DFT results

1. MnPd2 (space group P-3m1, #164): r2SCAN ΔHf -0.33 eV/atom
2. YMgAuO3 (space group Cm): r2SCAN ΔHf -2.54 eV/atom
3. TaMnAl (space group Cmcm, #63): r2SCAN ΔHf -0.32 eV/atom
4. FeCo2Ni (space group P-3m1, #164): r2SCAN ΔHf -0.04 eV/atom
5. Ga2GeSi2Te3 (space group R3m, #160): optB86b-vdW ΔHf -0.14 eV/atom
6. CoAlSi (space group F-43m): r2SCAN ΔHf -0.33 eV/atom
7. Li2Hf2IrPtAlSn (space group I212121, #24): r2SCAN ΔHf -0.89 eV/atom
8. La2TiWS6 (space group P-1, #2): r2SCAN+rVV10 ΔHf -1.83 eV/atom
9. HfTa2Sn3 (space group F222, #22): r2SCAN ΔHf -0.18 eV/atom
10. Sr3ZnSb3 (space group P-1, #2), no spin: r2SCAN ΔHf -0.97 eV/atom
11. Sr3Nb2CS4 (space group P2/c, #13): r2SCAN+rVV10 ΔHf -1.81 eV/atom
12. HfSi2 (space group P21/m), no spin: r2SCAN ΔHf -0.40 eV/atom
13. Sc8O7 (space group P2/c): r2SCAN ΔHf -2.94 eV/atom
14. ScAlP (space group P4/nmm): r2SCAN+rVV10 ΔHf -1.10 eV/atom
15. LaMg2ScO5 (space group Cmcm, #63): r2SCAN ΔHf -3.32 eV/atom
16. scheelite-type YAsO4: r2SCAN ΔHf -2.61 eV/atom